Sc3Ga (space group #221) by DFT (PBEsol) => electronic DOS in a window of about ±0.2 eV centered on the Fermi energy 1.542 states/eV per atom, mean Fermi speed 2.033 10⁵ m/s, E − E(P63/mmc) 10.89 meV/atom